DFT results

| Formula | Space group | Theory | Volume [Å³ per atom] |
|---|---|---|---|
| hexagonal ZnRbP | P63/mmc | r2SCAN+rVV10 | 25.6 |